Simulation summary

When La on Ca's site in CaAlO(BO3) (space group Ccc2) (in the growth that favours it most) is calculated with r2SCAN with HSE06 band edges (remark: further charges may be stable), the formation energy with the Fermi level at midgap is -0.48 eV. We ran r2SCAN+rVV10 with HSE06 band edges on Se-site N in InBa3Se4Br (space group I4/mcm) (under the most favorable growth conditions for the defect) and found that its formation energy with the Fermi level at midgap is 3.23 eV.